With GGA-PBEsol, we obtain for antifluorite K2Se (space group Fm-3m) (under biaxial strain of +3% in the (001) plane, other dimensions fixed) a calculated band gap of 2.0 eV.
With GGA-PBEsol, we obtain for CoNiCu (space group I4mm) (biaxially strained by -1% in the (100) plane) a lattice constant c of 10.47 Å, a density of 9.487 g/cm³, a mean distance to the nearest neighbour of 2.411 Å, a shortest distance from Co to its first shell of neighbours of 2.397 Å, a longest distance from Co to its first shell of neighbours of 2.503 Å and a strain normal to the (100) plane of 0.745 %.
With SevenNet-0+D3(BJ) (machine-learned potential), we obtain for a sheet of TiPt2S2Se4 (-1% uniaxial strain along a shortest lattice vector) an energy relative to the unstrained cell of 0.354 meV/atom and a uniaxial stress, positive in tension of -0.352 N/m.
Calculations on MnNi9Si2 (space group P4/mmm) with GGA-PBE yield a lattice constant a of 3.524 Å and a lattice constant c of 10.50 Å.
With GGA-PBEsol, we obtain for CuInSn2P4 (space group I-4) (applied [100]–[001] shear of +3.6%) a mean distance to the nearest neighbour of 2.368 Å, a shortest distance from Cu to its first shell of neighbours of 2.269 Å and a longest distance from Cu to its first shell of neighbours of 2.281 Å.
Calculations on TiV2NbO8 (space group C2/m) with GGA-PBE yield a volume of 11 Å³/atom.
With vdW-DF-C09, we obtain for Cs2SiCl2F4 (space group I4/mmm) (biaxially strained by +1% in the (110) plane) a hole mass (harmonic mean over directions) of 1.832 m_e, an energy relative to the unstrained cell of 0.438 meV/atom and a mean in-plane stress, positive in tension of 0.323 GPa.
With GGA-PBE, we obtain for a 2D sheet of ordered TaWSe1.5S0.5Te2 an electron affinity of 4.9 eV.